BaRh2(P2O7)2 (P-1) was studied in r²SCAN, where its field gradient Vzz (Ba) equals 14.0 ×10²¹ V/m², its field gradient's asymmetry (Ba) equals 0.92, its quadrupole coupling size (Ba) equals 80.0 MHz, its highest NQR line (Ba) equals 45.2 MHz, its field gradient Vzz (Rh) equals 1.72 ×10²¹ V/m² and its field gradient's asymmetry (Rh) equals 0.72.
Cd3O2S (Cc) was studied in r²SCAN, where its field gradient Vzz (S) equals -1.94 ×10²¹ V/m², its field gradient's asymmetry (S) equals 0.22, its quadrupole coupling size (S) equals 3.26 MHz and its highest NQR line (S) equals 1.64 MHz.
Within r²SCAN, BaAgGa2Si (Imm2) is found to have a field gradient Vzz (Si) of -2.16 ×10²¹ V/m² and a field gradient's asymmetry (Si) of 0.15.
Y4BSe2S (I-4m2) was studied in r²SCAN, where its field gradient Vzz (B) equals -0.57 ×10²¹ V/m², its field gradient's asymmetry (B) equals 0.00, its quadrupole coupling size (B) equals 0.555 MHz, its highest NQR line (B) equals 0.278 MHz, its field gradient Vzz (S) equals -1.45 ×10²¹ V/m² and its field gradient's asymmetry (S) equals 0.00.
CsEuZnTe3 (Cmcm) was studied in r²SCAN+rVV10, where its field gradient Vzz (Cs) equals 3.14 ×10²¹ V/m², its field gradient's asymmetry (Cs) equals 0.54, its quadrupole coupling size (Cs) equals 0.260 MHz, its highest NQR line (Cs) equals 0.054 MHz, its field gradient Vzz (Zn) equals -2.77 ×10²¹ V/m² and its field gradient's asymmetry (Zn) equals 0.36.
Within r²SCAN, Ti2SbP (P6_3/mmc) is found to have a field gradient Vzz (Ti) of -0.86 ×10²¹ V/m², a field gradient's asymmetry (Ti) of 0.00, a quadrupole coupling size (Ti) of 5.13 MHz, a highest NQR line (Ti) of 1.10 MHz, a field gradient Vzz (Sb) of -9.18 ×10²¹ V/m² and a field gradient's asymmetry (Sb) of 0.00.
Within r²SCAN+rVV10, KNdS2 (R-3m) is found to have a field gradient Vzz (K) of -1.32 ×10²¹ V/m², a field gradient's asymmetry (K) of 0.00, a quadrupole coupling size (K) of 1.92 MHz, a highest NQR line (K) of 0.961 MHz, a field gradient Vzz (S) of 0.089 ×10²¹ V/m² and a field gradient's asymmetry (S) of 0.00.
C10H8Er2N4O14S (C2/c) was studied in r²SCAN+rVV10, where its field gradient Vzz (S) equals -1.27 ×10²¹ V/m², its field gradient's asymmetry (S) equals 0.40, its quadrupole coupling size (S) equals 2.13 MHz and its highest NQR line (S) equals 1.09 MHz.
HfTi2Ni2Pd2As4 (Pm) was studied in r²SCAN, where its field gradient Vzz (Hf) equals -6.35 ×10²¹ V/m², its field gradient's asymmetry (Hf) equals 0.06, its quadrupole coupling size (Hf) equals 518 MHz and its highest NQR line (Hf) equals 111 MHz.
Ag2Sn (C2/m) was studied in r²SCAN, where its field gradient Vzz (Sn) equals 5.77 ×10²¹ V/m² and its field gradient's asymmetry (Sn) equals 0.83.
Within r²SCAN+U, Rb3Np(PO4)2 (P-3m1) is found to have a field gradient Vzz (P) of -2.88 ×10²¹ V/m² and a field gradient's asymmetry (P) of 0.00.
C12H12N2O2S2 (P21/c) was studied in r²SCAN+rVV10, where its field gradient Vzz (O) equals 25.5 ×10²¹ V/m², its field gradient's asymmetry (O) equals 0.43, its quadrupole coupling size (O) equals 15.8 MHz, its highest NQR line (O) equals 4.58 MHz, its field gradient Vzz (N) equals 3.66 ×10²¹ V/m² and its field gradient's asymmetry (N) equals 0.60.
La2PtCu3Ga4 (P-4m2) was studied in r²SCAN, where its field gradient Vzz (La) equals 2.97 ×10²¹ V/m², its field gradient's asymmetry (La) equals 0.64, its quadrupole coupling size (La) equals 14.8 MHz and its highest NQR line (La) equals 3.04 MHz.
Within r²SCAN, SrMg5In2 (Immm) is found to have a field gradient Vzz (Sr) of 4.54 ×10²¹ V/m², a field gradient's asymmetry (Sr) of 0.11, a quadrupole coupling size (Sr) of 33.5 MHz, a highest NQR line (Sr) of 5.57 MHz, a field gradient Vzz (In) of -1.43 ×10²¹ V/m² and a field gradient's asymmetry (In) of 0.89.
Within r²SCAN, BaCaGe (P4/nmm) is found to have a field gradient Vzz (Ba) of 2.88 ×10²¹ V/m², a field gradient's asymmetry (Ba) of 0.00, a quadrupole coupling size (Ba) of 16.4 MHz, a highest NQR line (Ba) of 8.20 MHz, a field gradient Vzz (Ca) of 0.87 ×10²¹ V/m² and a field gradient's asymmetry (Ca) of 0.00.
Cs2CuCl7 (I4/mmm) was studied in r²SCAN+rVV10, where its field gradient Vzz (Cs) equals 0.04 ×10²¹ V/m², its field gradient's asymmetry (Cs) equals 0.00, its quadrupole coupling size (Cs) equals 0.0034 MHz, its highest NQR line (Cs) equals 0.0007 MHz, its field gradient Vzz (Cu) equals -11.8 ×10²¹ V/m² and its field gradient's asymmetry (Cu) equals 0.00.